crystal; symmetry; theory; remark; result
NaLaCu2O4; I4/mmm; r2SCAN linear response; above the gap, and may be far too high; spin-wave bandwidth (linear response) 568 meV
GeVO3; R-3, No. 148; r2SCAN linear response; -; "spin-wave bandwidth (linear response) 198 meV; linear-response Curie–Weiss temperature ΘCW -1160 K; magnon velocity vm calculated by the linear-response method 61.5 km/s; molecular-field Néel point from a linear-response calculation 1078 K"
Mg2FeReO6; R3, No. 146; r2SCAN linear response; -; "spin-wave bandwidth (linear response) 161 meV; linear-response Curie–Weiss temperature ΘCW 783 K; mean-field TC from linear-response exchange parameters 783 K; spin stiffness D from linear-response theory 792 meV Å²"